Simulation summary

We ran PBEsol on Sr2PdCu4Sb3 (P-4m2, no. 115) and found that its density of states within about 0.4 eV of the Fermi level is 0.297 states/eV per atom.
We ran HSE06 on the (0001) facet of Ta2W5 (R-3m, no. 166) (12.9 Å film) (remark: doubtful: it includes the strain energy of another functional's geometry) and found that its surface energy is 3.8 J/m².
We ran LDA on indium substituting for tin in HfSnTe4 (P3m1, no. 156) (1 in 4) and found that its density of states within about 0.4 eV of the Fermi level is 0.418 states/eV per atom.
When double perovskite LiLa2ReO6 is calculated with r2SCAN+rVV10, the computed band gap is 0.2 eV.
We ran PBEsol on a neutral hafnium monovacancy in HfCo5 (F-43m, no. 216) (24-atom cell) and found that its density of states within about 0.4 eV of the Fermi level is 1.337 states/eV per atom, its spin polarisation near the Fermi level is -67.73 %, its net spin moment of the cell is 29.54 μB and its largest spin moment on one atom is 1.791 μB.
We ran HSE06 on SbTaO4 (Cmc2_1, no. 36) and found that its computed band gap is 3.8 eV. In the lab, SbTaO4 (phase not stated) shows a band gap of 3.7 eV (powder).
We ran PBEsol on germanium substituting for indium in wolframite-type InTaO4 (1 in 4) (remark: doubtful) and found that its net spin moment of the cell is 0.484 μB and its largest spin moment on one atom is 0.113 μB.
When SrAu2SnSeS3 (P1, no. 1) is calculated with r2SCAN, the energy of formation is -0.8 eV per atom.
We ran r2SCAN on a neutral Hf vacancy (next to 6 N) in CrHfCN (P3m1) (48-atom cell) (remark: doubtful) and found that its density of states within about 0.4 eV of the Fermi level is 0.335 states/eV per atom, its spin polarisation near the Fermi level is 73.02 % and its net spin moment of the cell is 30.21 μB.
We ran r2SCAN on the (10-10) facet of MgZrSb2 (P-3m1, no. 164) (3.5 Å film) and found that its density of states within about 0.2 eV of the Fermi level is 0.447 states/eV per atom.
We ran r2SCAN+SOC on Cd substituting for Mg in Mg2AuZn3 (R-3m) (1 in 8) (remark: doubtful: it includes the strain energy of another functional's geometry) and found that its substitution energy is 0.5 eV.
We ran HSEsol on the (001) surface of IrCo8 (I4/mmm) (7.0 Å film) and found that its computed band gap is 0.0 eV.